DFT results

Compound; Space group; System; Theory; Remark; Result
non-crystalline HfO2 with 6.7 surface OH groups per square nanometer; -; "reaction O-H* + HfCp2Cl2 → O-Hf(C5H5)Cl2* + CpH (HfCp2Cl2 = dichlorobis(cyclopentadienyl)hafnium) at a full inhibitor layer of bis(dimethylamino)dimethylsilane (bound by SiMe2(NMe2)2 + H* → SiC4H12N* + C2H7N; 1.7 per nm²), in-plane cell area 1.19 nm²"; optB88-vdW//r2SCAN+rVV10; "not checked against measurements; includes a rearrangement of the surface; one patch of a glass that a learned potential made"; "E(adsorbed products) − E(separated reactants) -0.97 eV; net reaction energy with reactants and products at infinite separation -0.30 eV"
one Ni atom on a free-standing 1H-MoSe2 monolayer with an Se tetravacancy, two adjacent sites vacant in both the top and bottom faces; -; -; HSE06+rVV10 on r2SCAN+rVV10 geometries; the same calculation in r2SCAN+rVV10 missed its lab check; "E_bind at the most favourable binding site, free-atom reference, positive when bound 3.54 eV; saddle-point energy for permeation relative to the free atom -3.06 eV; energy relative to an adatom on the pristine sheet at its deepest site -1.56 eV; transition-state energy for passing through the sheet, relative to an adatom on the pristine sheet -1.08 eV"
cubic Cu; #225; kink site along the close-packed B step edge, with a triangular microfacet, on the (111) face, using the kinked (17 19 9) surface without reconstruction, kink separation 11.4 Å, terraces of width 7.3 Å; RPBE on rescaled PBEsol geometries; "the same calculation in r2SCAN+rVV10 missed its lab check; not converged with the slab's thickness or the k-mesh"; "kink creation energy 107 meV; average distance between independent, thermally generated kinks as estimated at 25 °C 8.3 nm; average distance between independent, thermally generated kinks as estimated at 200 °C 2.0 nm; average distance between independent, thermally generated kinks as estimated at 400 °C 1.0 nm"
gas-phase oxidative addition Ru(dmbd)(CO)2 + SiH4 → RuH(SiH3)(dmbd)(CO)2; -; dmbd: 2,3-dimethylbutadiene; collision theory for hard spheres 5 Å across; "not checked against measurements; no saddle was found, and the real rate may be far lower; may be far slower at low pressure"; "base-10 logarithm of an upper limit to the limiting high-pressure rate constant k_∞ in cm³ molecule⁻¹ s⁻¹ at 100 °C -9.4; base-10 logarithm of an upper limit to the limiting high-pressure rate constant k_∞ in cm³ molecule⁻¹ s⁻¹ at 200 °C -9.3; base-10 logarithm of an upper limit to the limiting high-pressure rate constant k_∞ in cm³ molecule⁻¹ s⁻¹ at 300 °C -9.3; base-10 logarithm of an upper limit to the limiting high-pressure rate constant k_∞ in cm³ molecule⁻¹ s⁻¹ at 400 °C -9.3"
the reaction HCl* + O* → OH* + Cl* on W(110); -; -; harmonic transition-state theory on RPBE//rev-vdW-DF2; no saddle, as the path falls straight to the products; "base-10 logarithm of the per-site forward rate constant in s⁻¹ at 200 °C and unit coverages 12.2; base-10 logarithm of the per-site forward rate constant in s⁻¹ at 300 °C and unit coverages 12.1; base-10 logarithm of the per-site forward rate constant in s⁻¹ at 400 °C and unit coverages 12.0; log10 of the reverse rate coefficient in s⁻¹ per surface site at 300 °C, for unit coverages of the reacting species 6.6"
methylated amorphous SiO2 with 2.8 × 10¹⁴ Si-CH3/cm² and 1.4 × 10¹⁴ OH/cm² (SiOCH model); -; "reaction [C4H9O3P]H* + Ru(EtCp)(dmpd) → [C4H9O3P]Ru(EtCp)* + Hdmpd (Ru(EtCp)(dmpd) = (2,4-dimethylpentadienyl)(ethylcyclopentadienyl)ruthenium) at a full inhibitor layer of butylphosphonic acid (bound by BuPO3H2 + OH* → PC4H10O3* + H2O; 0.7 per nm²), A = 1.45 nm², P = 10 Pa"; transition-state theory on optB88-vdW//r2SCAN+rVV10; "not checked against measurements; from a constrained structure, not a true saddle; one patch of a glass that a learned potential made; the slab may have a lower form; the top may be a constrained point on the way into the layer; with estimated vibrations"; "Arrhenius activation energy of the reaction from the adsorbed state at 250 °C 1.67 eV; log10 of the first-order rate constant for reaction of the adsorbed species, in s⁻¹, at 250 °C -2.4; lg(k_rev/s⁻¹), T = 250 °C 3.2; log10 of the reactive uptake coefficient at 250 °C -11.5"
InGaZnO4 in the amorphous state; -; "O atom (bonded to 3 In and 1 Zn; 3.04 Å from the defect) at an O vacancy holding two H (charge 0; as two H on metals; the missing O was bonded to 2 In and 1 Zn; nearest metals In at 2.0 Å, In at 2.4 Å, Zn at 3.2 Å, Ga at 3.3 Å and Ga at 3.6 Å)"; LAK on r2SCAN geometries; "such values missed their lab check; a learned potential made the glass"; oxygen-17 quadrupolar coupling C_Q -1.29 MHz
reaction Mo(EtCp)* → Mo(cyclo[C(CHCH3)CHCHCHCH])* + H* on Mo(110); -; -; rev-vdW-DF2; -; "transition-state C–H bond length for the bond being broken 1.48 Å; imaginary frequency of the transition state (magnitude, rigid slab) 1021 cm⁻¹; net Bader charge of the adsorbate at the transition state -1.32 e; ZPE correction to E_a,fwd -0.13 eV"
cubic AlAs4In3; #215; P_i, chemically ordered alloy; DD-RSH-CAM; "a lower state may be missing; a charge may not be stable; a further charge may be stable; this method missed its lab check"; maximum stable charge state, q_max 3 e
the reaction AlFI* → AlI* + F* on Al-terminated Al3Ti(110); -; -; RPBE//rev-vdW-DF2; this method puts whole depositions too far uphill; reaction energy E_rxn, non-interacting separate adsorbates 0.42 eV
amorphous In-Ga oxide (In:Ga = 1:5); -; "O atom (bonded to 1 In and 2 Ga; 3.16 Å from the defect) at an O vacancy (charge 0; the missing O was bonded to 2 In and 2 Ga; nearest metals In at 2.0 Å, In at 2.0 Å, Ga at 2.1 Å, Ga at 2.5 Å and Ga at 3.1 Å)"; LAK on r2SCAN geometries; "such values missed their lab check; a learned potential made the glass"; oxygen-17 quadrupolar coupling C_Q 5.46 MHz
aqueous oxidation of the Si-Si bond of Si(OH)3-SiH2BH3⁻ (a cluster model of boron-doped silicon) by peracetic acid; -; single-step oxidation in 1 M etchant, 3 extra water molecules treated explicitly; LC-ωPBE-D3(BJ)/SMD//B3LYP-D4; "this method missed its lab check; the change with temperature is unreliable"; lg(k/s⁻¹) per bond from Eyring theory at 80 °C and c(etchant) = 1 mol/L -6.2
pseudomorphic Pt on Ti(0001); -; -; r2SCAN+rVV10; "this method missed its lab check on wetting; the slab's magnetism may be an artefact"; "energy per atom to add ML 1, referenced to strain-free bulk metal (negative if wetting) -1.42 eV; incremental formation energy per atom of layer 2 vs. unstrained bulk metal 0.46 eV; incremental formation energy per atom of layer 3 vs. unstrained bulk metal 0.30 eV; excess surface energy of the monolayer-covered substrate over the bare substrate, bulk-metal reference -3.07 J/m2; per-atom atomization energy of the first adsorbed monolayer, to free atoms and the bare substrate 7.53 eV; energy cost per atom of placing the first monolayer in the second layer, with the substrate's top layer above it 0.28 eV"
Ta(NH3)I4(ads) → Ta(NH2)I4(ads) + H(ads) on ε-TaN(10-11) (N termination); -; -; optB88-vdW//rev-vdW-DF2; this method puts whole depositions too far uphill; reaction energy E_rxn, non-interacting separate adsorbates -1.27 eV
amorphous InGaZnO_x (In/Ga/Zn molar ratio 2/2/1); -; "O atom (of a hydroxyl; neighbours Ga at 1.86 Å (which has 4 O), In at 2.31 Å (6 O), Zn at 2.39 Å (5 O); H at 0.973 Å; 0.97 Å from the defect) at interstitial H (charge +1; as a hydroxyl; nearest metals Ga at 2.4 Å, In at 2.5 Å, Zn at 2.8 Å, Ga at 2.9 Å and In at 3.4 Å), smeared by 1 eV, energy axis anchored to the peak position measured for ZnO"; r2SCAN with a full core hole; "not checked against measurements; a learned potential made the glass"; "O K-edge absorption cross section at the 1st of 3 peaks 1.43 Mb; O K-edge XAS peak cross-section (peak 2 of 3) 0.87 Mb; σ_abs at the 3rd of 3 O K-edge peaks 0.88 Mb"
tetragonal Ba2Bi; #139; DFT-r2SCAN optimised crystal structure; r2SCAN+SOC + Boltzmann transport with a constant relaxation time; "the same calculation in r2SCAN missed its lab check on Hall coefficients for a constant mean free path; without dispersion, so weakly bound layers or chains may lie too far apart; the mean Hall coefficient's sign depends on the scattering that is assumed; so anisotropic that a polycrystal's value can lie far from the mean"; "weak-field ordinary Hall coefficient at 295 K with the magnetic field along the a axis 5.09 ×10⁻¹⁰ m³/C; initial slope dρ_H/dB of the ordinary Hall resistivity at 295 K for B ∥ c (negative if electron-like) -7.33 ×10⁻¹⁰ m³/C; 295 K ordinary Hall coeff. (low field, avg. over directions, − for electrons, + for holes) 0.949 ×10⁻¹⁰ m³/C"
SiHCl3 adsorbed on Si0.5Ge0.5(100)-(2×1), with one Cl on each dimer atom; -; coverage 0.82 per nm², intact; rev-vdW-DF2//r2SCAN+rVV10; "not checked against measurements; one random arrangement of the alloy"; adsorption energy, defined as E(adsorbate/surface) − E(surface) − E(free adsorbate) -0.25 eV
the aqueous cleavage of the Si-N bond of SiF3-NHSiH3 (a cluster model of silicon nitride) by HF with H3PO4; -; 3 further explicit waters, etchant at 1 mol/L, its parts already together, associative path; r2SCAN-D4/SMD//B3LYP-D4; "this method missed its lab check; rough, as its top isn't a saddle; ωB97M-V's Si-N barriers are far below those from measured etch rates"; "activation free energy at 25 °C (largest rise from the reactants or any earlier minimum, on or off the pathway) 51.1 kJ mol⁻¹; log10 of the pseudo-first-order Eyring rate constant per bond in s⁻¹ at 25 °C and 1 mol/L preassociated etchant 3.8"
clean Si(100) surface with the p(2×2) buckled-dimer reconstruction; -; one impact of a neutral 15 eV Ar atom, incidence: normal, impact parameters: 1.79 Å (first-layer Si) and 0.84 Å (Si, 1.4 Å deep), slab temperature: 0 K, depth origin: topmost host atom, positive downward; r2SCAN molecular dynamics; one trajectory, not a mean; "projectile kinetic energy at 44.7 fs 7.30 eV; projectile kinetic energy at 53.8 fs 6.03 eV; projectile kinetic energy at 84.1 fs 1.95 eV; projectile kinetic energy at 108.1 fs 1.88 eV; projectile kinetic energy at 126.1 fs 2.70 eV; projectile kinetic energy at 162.1 fs 3.07 eV"
Ru2Si; Pnma; randomly placed Ru vacancies, 6.2 per 100 lattice sites, or 9% of the Ru sites; r2SCAN on PBEsol geometries; -; "approximate Si share of the projected DOS at the Fermi level 1 %; approximate Ru share of the projected DOS at the Fermi level 99 %"
product complex (PC) for the ligand exchange TaBr5(g) + Al(CH3)2Cl(g) → TaBr4Cl(g) + Al(CH3)2Br(g); -; singlet state; ωB97M-V//ωB97X-D3(BJ); not checked against measurements; relative enthalpy at 298 K (vs. separated reactants) -95.0 kJ mol⁻¹
corundum (Al2O3); -; Re_Al; HSE06; -; "nearest-neighbour Re–O distance, charge state +1 1.97 Å; off-centre displacement of the Re atom at charge +1 0.04 Å; nearest-neighbour Re–O distance, charge state 0 2.00 Å; off-centre displacement of the Re atom at charge 0 0.04 Å; nearest-neighbour Re–O distance, charge state -1 2.07 Å; off-centre displacement of the Re atom at charge -1 0.10 Å"
cubic AlNi; #221; Fe_Al, rich conditions defined by equilibrium with the elemental solids or by vacancy formation energies falling to zero, other intermetallic or compound phases disregarded; RPBE on r2SCAN geometries; not checked against measurements; "solution energy of Fe under Ni-rich conditions, relative to bulk Fe 0.08 eV; solution energy of Fe under Al-rich conditions, relative to bulk Fe 1.12 eV"
the reaction SiCl(CH3)2* → Si(CH3)2* + Cl* on Ni(111); -; -; r2SCAN+rVV10//rev-vdW-DF2; not checked against measurements; reaction energy E_rxn, non-interacting separate adsorbates -0.52 eV